Task: estimate the r2SCAN meta-GGA result for potassium pentafluorotellurate(IV) (KTeF5) (Pnma, No. 62).
Answer: E_form -2.6 eV/atom

Task: estimate the r2SCAN meta-GGA result for K2CN2 (C2/m).
Answer: magnetic moment 0.0 μ_B/atom